Computed values

| Formula | Method | Closest C(ads)–Rh(surf) contact [Å] | Maximum C-C bond length within the adsorbate [Å] |
|---|---|---|---|
| c-CH2CH2CH2CH2CH2CH2CHCH/Rh(211) | rev-vdW-DF2 | 2.12 | 1.54 |